{"formula": "mu-Ta₆Fe₇", "case": "(20-25) slab", "xc": "DFT (r2SCAN)", "surface energy per unit area [J/m^2]": 2.9}